DFT results

RPBE predicts that F1 V2 [Fmmm, no. 69] (remark: doubtful: it includes the strain energy of another functional's geometry) has a heat of formation of -0.80 eV/atom.